First-principles data

Compound, Symmetry, System, Method, Result
Ga6AlP3As4, R3m, +1% biaxial strain in the (0001) plane, SevenNet-l3i5 (machine-learned potential), volume per atom 22.8 Å^3/atom
GaS (gallium(II) sulfide), -, "two-dimensional (2D) nanosheet, uniaxial strain of +0.8% parallel to the shortest primitive vector", HSE06@PBE, calculated bandgap 3.45 eV
Ge4N4OS, Cm, (001)-plane biaxial strain: -2%, LDA, volume per atom 13.7 Å^3/atom
In4Te2SeS, P3m1, -, HSE06@PBE, calculated bandgap 0.31 eV